First-principles data

According to LDA, parallel-stacked bilayer WS2 at the midpoint of the sliding path from AbA BcB to AbA CaC (sites lettered from the bottom, anions in capitals) (remark: not checked against measurements) has a total energy referenced to the AbA BcB-stacked structure of 17.58 meV per unit cell and a vertical distance between the nearest atomic planes of adjacent layers of 3.079 angstrom.
According to ωB97M-V//ωB97X-D3(BJ), Ta(SH)5⁻(g) → Ta(SH)4⁻(g) + SH(g) (remark: not checked against measurements; a ground state's spin is unsure; spin-contaminated) has an energy change on dissociation at 0 K of 3.64 eV.
At the binary-encounter-Bethe (BEB) theory on Hartree-Fock orbitals with an ωB97M-V threshold level, gaseous Al(allyl)Me2 (name: (allyl)dimethylaluminium) (remark: not checked against measurements) shows a total electron-impact ionization cross section at 70 eV of 16.4 Å², a total electron-impact ionization cross section at 100 eV of 15.8 Å², a total electron-impact ionization cross section at 200 eV of 12.2 Å², a total electron-impact ionization cross section at 500 eV of 7.02 Å² and a total electron-impact ionization cross section at 1000 eV of 4.22 Å².
At the r2SCAN level, InGaZnO4 (R3m) with Mg on 11.1% of the Zn sites (1.4×10²¹ cm⁻³) (crystal with Ga and Zn in separate layers, periodic array of neutral dopants, at the undoped r2SCAN lattice, no spin-orbit coupling) (remark: the same calculation in HSE06 missed its lab check) shows a calculated shift in bandgap energy from the undoped to the doped crystal (host-like band edges) of 0.102 eV.
According to r2SCAN on r2SCAN+rVV10 geometries, a free-standing (011) film of 8 cation layers cut from polar orthorhombic (Pca21) HfO2 (polar axis c, with 5 H2O taken up on each face per 37 Å² cell) (remark: the same calculation in r2SCAN+rVV10 missed its lab check; includes the effect of the field from its faces' net charge; rough, as the bare film leaves this phase) has an average adsorption energy E_ads per H2O molecule, referenced to the clean slab (negative if favourable) of -0.971 eV.
At the harmonic transition-state theory on r2SCAN+rVV10//rev-vdW-DF2 level, the transfer of N(CH3)2 from adsorbed Al(N(CH3)2)(Me-amd) onto the Al/Rh-terminated RhAl(110) surface to leave adsorbed Al(Me-amd) (Me-amd: N,N'-dimethylacetamidinate) (remark: the same calculation in rev-vdW-DF2 missed its lab check on barriers) shows a log10 of the rate constant of the forward reaction in s⁻¹ at 200 °C of 5.1, a log10 of the rate constant of the forward reaction in s⁻¹ at 300 °C of 6.5, a log10 of the rate constant of the forward reaction in s⁻¹ at 400 °C of 7.5 and a log10(k_rev/s⁻¹) at 300 °C, per site at unit coverages of 8.9.
According to r2SCAN-D4//ωB97X-D3(BJ), the reaction SeOCl2(g) → SeOCl(g) + Cl(g) (remark: not checked against measurements) has a bond dissociation energy at 0 K of 2.28 eV.
According to ωB97M-V//ωB97X-D3(BJ), gaseous LaMeCl2 (name: dichloro(methyl)lanthanum) has a change in cation energy upon geometry optimization from the neutral structure of -0.83 eV and a change in anion energy upon geometry optimization from the neutral structure of -0.08 eV.
At the r2SCAN level, an O atom (bonded to 1 In and 2 Ga; 3.88 Å from the defect) at an O vacancy holding one H (charge +1; as H on metal; the missing O was bonded to 2 In and 1 Zn; nearest metals In at 1.7 Å, In at 2.4 Å, Ga at 3.1 Å, Zn at 3.3 Å and In at 3.6 Å) in amorphous InGaZnO4 with a low mass density of 4.75 g cm⁻³ (remark: not checked against measurements; a learned potential made the glass; without the cell's charged background, about 0.2 eV higher per unit of positive charge; with the core hole its sign may differ) shows an O 1s BE shift (initial state only) vs. mean O BE of the defect-free film of 0.08 eV and an O 1s binding energy shift in the initial-state approximation, relative to the same atom without the defect of -0.01 eV.
At the ωB97M-V//ωB97X-D3(BJ) level, gaseous PbBr3 (name: lead tribromide) shows a contribution of bromine 4p atomic orbitals to the molecular orbital that loses an electron on vertical ionization of 62 %, a contribution of lead 6s atomic orbitals to the molecular orbital that loses an electron on vertical ionization of 22 %, a contribution of lead 6p atomic orbitals to the molecular orbital that loses an electron on vertical ionization of 14 % and a root-mean-square orbital radius r_rms of the electron removed by vertical ionization of 2.5 angstrom.
At the PBEsol level, the Σ97 (978)[11-2] symmetric tilt grain boundary in bcc Mo (remark: the same calculation in r2SCAN missed its lab check) shows a σGB (grain boundary energy) of 2.073 J/m².
According to PBEsol, P_Al at the NiAl(110)//Ru(0001) CSL interface (one solute atom per 0.93 nm², matched at 8:15 surface cells, rotated by 30°, Ru strained by -0.2% and -2.2%) (remark: the same calculation in r2SCAN missed its lab check; an idealized interface, with no sites tried inside the Ru; the conductor would break within itself first) has a Rice-Wang embrittlement energy per solute atom, signed negative for embrittlers and positive for cohesion enhancers, solute ending up on the Ru fracture surface of 0.24 eV.
At the r2SCAN + spin-orbit coupling + Boltzmann transport with a constant mean free path level, YPdAl in Pnma (r2SCAN structure, axes b < a < c) (remark: the same calculation in r2SCAN missed its lab check; a component's sign depends on the scattering that is assumed) shows an ordinary low-field Hall coefficient RH for B ∥ a at 295 K (negative for electrons) of -1.89 ×10⁻¹⁰ m³/C, a weak-field ordinary Hall coefficient at 295 K with the magnetic field along the b axis of -6.29 ×10⁻¹⁰ m³/C, a RH (ordinary, B → 0, B ∥ c, T = 295 K, negative if electron-like) of 3.43 ×10⁻¹⁰ m³/C and an ordinary RH at 295 K (low-field limit, directional average, negative if electron-like) of -1.58 ×10⁻¹⁰ m³/C.
According to r2SCAN, the 9 non-hydroxyl O atoms (those within 4 Å of the defect) at interstitial H (charge -1; as a hydroxyl; nearest metals Ga at 2.4 Å, In at 2.6 Å, Ga at 2.6 Å, In at 3.0 Å and Zn at 3.1 Å) in a-In–Ga–Zn–O with cation ratio In:Ga:Zn = 2:3:1 (remark: not checked against measurements; a learned potential made the glass; metals trap two of the electrons, and in HSE06 such forms are almost never as stable as charge +1; without the cell's charged background, about 0.2 eV higher per unit of positive charge) has an initial-state ⟨EB(defect) − EB(no defect)⟩ for the O 1s level of the same atoms of -0.28 eV.
At the r2SCAN+rVV10 level, polar orthorhombic (Pca21) HfO2 with Sr on 6.25% of the cation sites and compensating vacancies on 3.12% of the O sites, with the dopants filling adjacent cation planes in turn, normal to the polar phase's c axis (stress-free, Hf30Sr2O62 cell, single domain, axis 1 the long one and 3 along the polarization as counted from fluorite) (remark: not checked against measurements) shows a piezoelectric coefficient d33 of -2.1 pm/V, a piezoelectric coefficient d31 of -0.5 pm/V, a piezoelectric coefficient d32 of -6.2 pm/V, a piezoelectric coefficient d15 of -1.4 pm/V, a piezoelectric coefficient d24 of 6.0 pm/V and a piezoelectric strain coefficient d33,f of a laterally clamped film, along c of -4.01 pm/V.
According to PBEsol, perovskite SrTiO3 with 5 Ba for Sr in 8 formula units (one quasi-random cell, stress-free) (remark: not checked against measurements) has an energy measured from the phase-separated perovskites 0.375 SrTiO3 + 0.625 BaTiO3 of 13.4 meV per formula unit.
According to PBEsol ΔSCF on r2SCAN geometries, an Ir_Si center in beta-trisilicon tetranitride in P63/m (charge +1, atom: N with 2 Si at 1.74 to 1.76 Å and 1 Ir at 1.84 Å, 1.8 Å from the defect) (remark: such values missed their lab check) has a N 1s core-level shift relative to the same site in the perfect crystal of 1.25 eV and a N 1s binding energy minus its site-averaged value in the defect-free lattice of 0.96 eV.
At the PBEsol on r2SCAN+rVV10 geometries level, the perovskite phase of CaZrO3 ((001) film at -1% biaxial strain, space group P21/m, pseudocubic axes a ≤ b) (remark: this method missed its lab check) shows a high-frequency dielectric constant along a of 4.71, an electronic dielectric constant ε∞ along b of 4.62 and an ε∞ along c of 4.72.
At the r2SCAN+rVV10 level, the etch step F2(g) → 2 F (together on a further Si), with the surface's Si-Si and Si-H parted (the first reaction of F2 near the Si-Si dimer bond of (*Si)2(*SiH)SiF) on dimer-reconstructed Si(100)-(2×1) surface with each dimer atom capped by one H (1.18 nm² cell) (remark: not checked against measurements) shows a binding energy of the reactant on the surface before reaction (negative if bound) of -0.14 eV.
At the RPBE//rev-vdW-DF2 level, VP4 in C2/c (remark: not checked against measurements) shows a ΔGf(200 °C) in the harmonic approximation, relative to solid V and black P of -0.327 eV atom⁻¹, a ΔGf(300 °C) in the harmonic approximation, relative to solid V and black P of -0.321 eV atom⁻¹ and a ΔGf(400 °C) in the harmonic approximation, relative to solid V and black P of -0.315 eV atom⁻¹.
According to r2SCAN, the 180° domain wall on (10-10) in wurtzite GaP (the zigzag inversion boundary IDB*, at -3% biaxial strain across the polar axis) (remark: not checked against measurements) has a domain wall energy density of 297.1 mJ/m², an activation energy per unit area for moving the entire domain wall one step of 612.1 mJ/m² and a polarization difference across the domain wall of 199.8 μC/cm2.
At the transition-state theory on PBE0-D3(BJ)//ωB97M-V level, the gas-phase reaction HfCl3(OiPr) → HfHCl3 + Me2CO (remark: not checked against measurements; the saddle lies below the separated products) shows a log10 k∞ (s⁻¹) at 200 °C of -10.0, a log10 k∞ (s⁻¹) at 300 °C of -5.0 and a log10 k∞ (s⁻¹) at 400 °C of -2.3.
At the LAK on r2SCAN geometries level, a Ga atom (bonded to 4 O; to 5 O without the defect; 3.84 Å from the defect) at an O vacancy (charge +2; the missing O was bonded to 2 In, 1 Ga and 1 Zn; nearest metals Ga at 2.1 Å, In at 2.3 Å, Zn at 2.5 Å, In at 2.7 Å and Ga at 3.6 Å) in a-In–Ga–Zn–O with cation ratio In:Ga:Zn = 1:3:2 (remark: such values missed their lab check; a learned potential made the glass; includes a lasting rearrangement of the glass) shows a C_Q (e²qQ/h) of ⁷¹Ga of 19.6 MHz.
At the HSE06-D3(BJ)//r2SCAN+rVV10 level, the reaction Al(CH3)3(g) → Al(CH3)2* + CH3* (dissociative adsorption) at two bonded surface atoms (bare Ge and bare Ge) on otherwise H-terminated Ge(110) (1.36 nm² cell) (remark: not checked against measurements) shows a pre-reaction adsorption energy, negative when bound of -0.82 eV and a product energy referenced to the separated reactants of -2.10 eV.